Computed values

Calculations on one H2 molecule in Ta3N5 in the amorphous state (at one cell's bottleneck, in a ring of 4 Ta and 4 N atoms, centred 1.9 Å from the nearest atom of the undisturbed glass, closest contact H to N 1.90 Å, at the transition state) with r2SCAN+rVV10 (remark: a learned potential made the glass; bonds of the glass change; for the intact gas, which may also react with the glass) yield a q_Bader(molecule) of -0.03 e, a bond distance within the molecule of 0.775 Å, a max. atomic displ. (host atoms) of 0.40 Å and a strain energy E_strain of the host glass of 0.48 eV.
Calculations on one H2O molecule in Y2Si2O7 in the amorphous state (at one cell's bottleneck, centred 1.05 Å from the nearest atom of the undisturbed glass, closest contact H to O 1.55 Å, at the transition state) with r2SCAN+rVV10 (remark: a learned potential made the glass; bonds of the glass change; for the intact gas, which may also react with the glass; what the saddle joins is unconfirmed; the barrier is only a lower bound for its path; a lower path may be missing) yield a q_Bader(molecule) of -0.03 e, a longest molecular bond length of 1.002 Å, a max. atomic displ. (host atoms) of 1.46 Å and a strain energy E_strain of the host glass of 2.33 eV.
Calculations on one triplet O2 molecule in Sc2O3 in the amorphous state (at one cell's bottleneck, centred 1.96 Å from the nearest atom of the undisturbed glass, closest contact O to O 2.02 Å, at the transition state) with r2SCAN+rVV10 (remark: a learned potential made the glass; bonds of the glass change; the search can miss sites where the gas takes an electron or reacts; for the intact gas, which may also react with the glass; the gas is partly an ion, which semilocal DFT favours; some of the gas's spin passes to the glass; a lower path may be missing) yield a q_Bader(molecule) of -0.79 e, a spin moment on the molecule normalized to the free-molecule value of 0.52, a bond distance within the molecule of 1.346 Å, a max. atomic displ. (host atoms) of 1.29 Å, a strain energy E_strain of the host glass of 2.72 eV and a residual deformation energy of the host after guest removal of 0.32 eV.